Computed values

Task: estimate the r2SCAN+rVV10 result for I-42d CuAlS2(110) on Fm-3m BaF2(110).
Answer: work of separation (WoS) 0.862 J/m², shortest distance across the interface 1.72 Å and interface dipole barrier 2.90 eV

Task: estimate the r2SCAN+rVV10 result for a film of cubic BaTe(100) on tetragonal BaSe3(100), lattice match 2.
Answer: work of separation (WoS) 0.468 J/m², shortest distance across the interface 2.60 Å and interface dipole barrier -0.959 eV